DFT results

AgIn3Bi2 (space group Cmcm) was studied in r2SCAN+rVV10, where its NN Ag–In separation equals 2.72 Å, its NN Ag–Bi separation equals 3.14 Å and its shortest In–In distance equals 3.23 Å. Within r2SCAN meta-GGA, Rh2GeSb (space group No. 26) is found to have a NN Rh–Ge separation of 2.41 Å and a NN Rh–Sb separation of 2.60 Å.